Simulation summary

At the r²SCAN level, the (0 1 0) surface of SrLaGa2 (P2_1/m) (6.5 Å film) shows a theoretical Eg of 0.00 eV. According to N12, a substitutional Pb impurity at the Al site in Mo3Co3Al2 (R32) (1 in 8) has a density of states within about 0.4 eV of the Fermi energy of 0.967 states/eV per atom. According to OFR2, La2YLuO6 (R3) has an E_form of -3.57 eV per atom. According to HSE06, the (0 1 0) surface of ordered PbS0.6Te0.4 (R-3m) (4.3 Å film) has an ionization potential (IP) of 4.96 eV. According to SCAN+rVV10, Hf4ZrBN4 (I4/m) has a density of states within about 0.4 eV of the Fermi energy of 0.236 states/eV per atom. At the EV93 level, the (1 1 0) surface of Ba4MgIn (P4/mmm) (12.0 Å film) (remark: doubtful) shows a density of states within about 0.2 eV of the Fermi energy of 1.177 states/eV per atom. According to r²SCAN, a substitutional I impurity at the Te site (6-fold site) in Bi2Te3-type In2Te3 (1 in 21) (remark: doubtful: it includes the strain energy of another functional's geometry) has a ΔE_sub of -1.21 eV. At the HSE12s level, the (010) surface of CaAg3Ga3 (P21/m) (4.4 Å film) shows a density of states within about 0.2 eV of the Fermi energy of 0.415 states/eV per atom.